DFT results

[HISS] Si dangling bond back-bonded to three C atoms near the interface of SiO2 on the polar (0001) and (000-1) faces of 4H-SiC, 0.8 Å into the 4H-SiC from interface 1, the Si face, (0001), of 4H-SiC against SiO2, total charge 0, reaction: Si• + H2O → Si-OH + H (remark: one path at one site in one model; the released atom ends up bonded, not free; not checked against measurements): EIS relative to neutral DB + H2O(g) = -0.31 eV, ΔETS vs. DB⁰ + H2O(g) = 0.96 eV, FS energy referenced to the separated reactants, neutral dangling bond and gas-phase H2O = -1.96 eV